Calculated properties

Formula	System	Method	Remark	ΔE_rxn per atom removed (overall reaction) [eV]
amorphous AlF3	reaction Al* + 3 F* + 2 Hacac(g) → Al vacancy + AlF(acac)2(g) + 2 HF(g) at a top Al atom (originally bonded to 5 F), 1.39 nm² cell	HSE06-D3(BJ)//r²SCAN+rVV10	r2SCAN+rVV10 missed its lab check on which materials etch; one site of one small amorphous model	2.83
a-Al2O3 surface, F surface density 7.2 nm⁻²	reaction Al* + 3 F* + HBr(g) → Al vacancy + AlF2Br(g) + HF(g) at a top Al atom (originally bonded to 2 O and 2 F), 1.11 nm² surface cell	HSE06-D3(BJ)//r²SCAN+rVV10	r2SCAN+rVV10 missed its lab check on which materials etch; one patch of a glass that a learned potential made; the surface is metastable, as it has a lower form	3.35